## t-zirconium(IV) oxide
DFT-LDA results
remark: doubtful: it includes the strain energy of another functional's geometry
total energy relative to the CaF₂-type structure: -18.50 meV atom⁻¹

## anatase hafnium(IV) oxide
DFT-LDA results
remark: doubtful: it includes the strain energy of another functional's geometry
total energy relative to the CaF₂-type structure: 16.00 meV atom⁻¹